{"compound": "scheelite-type yttrium orthovanadate", "space_group": "No. 88", "system": "substitutional zinc impurity at the vanadium site, 1 in 4", "method": "DFT-PBEsol", "net spin moment of the cell [μB]": 3, "largest spin moment on one atom [μB]": 0.509}
{"compound": "Mo2VSe2Te4", "space_group": "No. 156", "system": "substitutional antimony impurity at the selenium site (site 1 of 2), 1 in 8", "method": "DFT-r2SCAN", "net spin moment of the cell [μB]": 5, "largest spin moment on one atom [μB]": 1.594}
{"compound": "NaLaC2O6", "space_group": "No. 26", "system": "substitutional boron impurity at the carbon site (site 1 of 2), 1 in 8", "method": "LAK", "remark": "doubtful", "net spin moment of the cell [μB]": 1.001}
{"compound": "Si2CN4", "space_group": "No. 41", "system": "substitutional iridium impurity at the silicon site, 1 in 8", "method": "PBEsol+SOC", "net spin moment of the cell [μB]": 0.919, "largest spin moment on one atom [μB]": 0.422, "largest orbital moment on one atom, in size [μB]": 0.111}
{"compound": "1T-hafnium disulfide", "system": "substitutional germanium impurity at the sulfur site, 5.56% Ge", "method": "r2SCAN+D3(BJ)", "remark": "doubtful: the moment doesn't fit the electron count, so bands are partly filled on this k-mesh", "net spin moment of the cell [μB]": 1.482, "largest spin moment on one atom [μB]": 0.429}
{"compound": "copper aluminate spinel", "system": "substitutional chlorine impurity at the oxygen site, 1 in 16", "method": "HSEsol", "net spin moment of the cell [μB]": 3, "largest spin moment on one atom [μB]": 0.795}
{"compound": "MgTe", "space_group": "R3m", "system": "Bi substituting for Te (site 1 of 3), 1 in 21", "method": "DFT (LDA)", "net spin moment of the cell [μB]": 0.953, "largest spin moment on one atom [μB]": 0.264}
{"compound": "CaAuP", "space_group": "No. 194", "system": "substitutional tin impurity at the phosphorus site, 1 in 8", "method": "DFT-r2SCAN", "remark": "doubtful", "net spin moment of the cell [μB]": 0.458, "largest spin moment on one atom [μB]": 0.052}
{"compound": "NaC2O2", "space_group": "No. 14", "system": "substitutional nitrogen impurity at the oxygen site (4-fold site), 12.5% N", "method": "LAK", "net spin moment of the cell [μB]": 1, "largest spin moment on one atom [μB]": 0.449}
{"compound": "BaCaZnS3", "space_group": "No. 63", "system": "neutral calcium vacancy defect, 36-atom cell", "method": "r2SCAN+D3(BJ)-ATM", "remark": "doubtful: the moment doesn't fit the electron count, so bands are partly filled on this k-mesh", "net spin moment of the cell [μB]": 1.5, "largest spin moment on one atom [μB]": 0.181}
{"compound": "Li2MgCoF6", "space_group": "R3", "system": "Pb substituting for Li (6-fold site), 1 in 8", "method": "DFT (LDA)", "net spin moment of the cell [μB]": 11, "largest spin moment on one atom [μB]": 2.512}
{"compound": "Ga9NAs8", "space_group": "P31m", "system": "neutral As interstitial, 36-atom cell", "method": "optPBE-vdW", "remark": "doubtful: the moment doesn't fit the electron count, so bands are partly filled on this k-mesh", "net spin moment of the cell [μB]": 0.876, "largest spin moment on one atom [μB]": 0.257}